{"formula": "O vacancy with 2 La in place of Zr and Hf beside it near the interface of orthorhombic Hf0.5Zr0.5O2(100) on amorphous SiO2", "case": "d = 0.7 Å from interface 1, in the o-Hf₀.₅Zr₀.₅O₂ region", "xc": "HISS", "remark": "one site in one model; a hybrid's energy for a metal is a doubtful reference; not checked against measurements", "passivation reaction energy (negative if exothermic) exchanging atoms with double hcp La, hcp Zr and hcp Hf (Fermi level at mid-gap of orthorhombic Hf0.5Zr0.5O2) [eV]": 1.04}